crystal	symmetry	functional	calculated least direct gap [eV]
triclinic PaCl4F	P-1, #2	HSE	3.96